DFT results

crystal  symmetry  theory  quadrupole coupling size (Sb) [MHz]  highest NQR line (Sb) [MHz]
K2LiSbI6  R3  r²SCAN+rVV10  0.294  0.088